First-principles data

CdSnGeZnO4 (space group Pm); DFT-PBEsol; electron effective mass m* 0.19 m_e